Crystal	Symmetry	Theory	Remark	Computed band gap [eV]
Hf$_{3}$GeC$_{2}$	P6$_{3}$/mmc	HSE06	-	0.00
ThCe$_{2}$O$_{6}$	I4/mmm	HSE06	-	3.47
NaPO$_{3}$NH$_{3}$	P6$_{3}$	HSE06	-	7.06
PuPaTl$_{2}$Se$_{4}$	P2/m	HSE06	-	0.30
TlGaF4	C2/c	HSE06	-	5.33
NiMgCa$_{2}$Sr	P4/mmm	r²SCAN	-	0.00
ZrCu$_{2}$Te$_{2}$Se	C2/m	HSE06	-	0.70
Ag5Bi2O6	P-31m	r²SCAN	-	0.00
Nb2PdTe6	C2/m	HSE06	-	0.00
Na3Ce2AcS6	C2/m	HSE06	-	3.06
Hf$_{2}$CBrCl	P3m1	HSE06	-	0.00
DyFe3(BO3)4	P3121	HSE06	4f levels left out	3.77
Sc$_{2}$TlF$_{7}$	Cmmm	HSE06	-	6.19
SrNiHfS3	P21/m	r²SCAN	-	0.00
HgIn3Br3	R-3	r²SCAN+rVV10	-	0.64
Ca6AgZn2	Immm	r²SCAN	-	0.00